DFT results

formula	symmetry	theory	atomic volume [Å3/atom]
ordered Ga$_{0.5}$In$_{0.5}$AlO$_3$	P-3m1	r2SCAN+rVV10	10.1